First-principles data

alpha-Al2O3 [R-3c], N on O's site next to Si on Al's site, charge -2, C1 symmetry by RPBE at r2SCAN's lattice -> nitrogen–silicon bond distance in the defect center 1.695 angstrom